Q: What does r2SCAN+rVV10 give for orthorhombic C₃H₈MgN₂O₆ [P2₁2₁2₁]?
A: The energy separation ΔE to the next valence band is 0.00 eV.

Task: estimate the r2SCAN result for monoclinic Ca₂YNbO₆ [Pc].
Answer: energy separation ΔE to the next valence band 0.00 eV